Calculated properties

Ba$_{3}$Be$_{3}$AsP$_{2}$H$_{3}$ [R3] | PBEsol | average high-frequency dielectric constant: 9.538 | directionally averaged long-wavelength refractive index: 3.088
TlTeS [P1], +1.5% isotropic strain within the (001) plane | r²SCAN (remark: doubtful) | average high-frequency dielectric constant: 9.863 | directionally averaged long-wavelength refractive index: 3.140
Zn$_{2}$Sn$_{3}$O$_{8}$ [C2/m] | r²SCAN+D3(BJ)-ATM | average high-frequency dielectric constant: 3.938 | directionally averaged long-wavelength refractive index: 1.984
CsK$_{4}$CuO$_{2}$Se [P4/mmm], -0.75% axial strain in the [001] direction | PBEsol (remark: doubtful) | average high-frequency dielectric constant: 3.482 | directionally averaged long-wavelength refractive index: 1.866